crystal; space group; theory; remark; B_0 [GPa]
BiMnO2S; No. 99; MACE-MPA-0 (machine-learned potential); doubtful: it relaxed to a cell whose proportions differ from the given one's by over 8%; 103